Simulation summary

* Ba2 O5 Y2 (001) [No. 12]: r²SCAN surface energy σ 0.7 J/m²
* Ag1 Dy1 Pd1 Zn1 (100) [No. 216]: GGA-PBEsol surface energy σ 1.2 J/m²